First-principles data

1. AgCaISe in R-3m, rhombohedral: r²SCAN+D3(BJ) volume 28.9 Å3/atom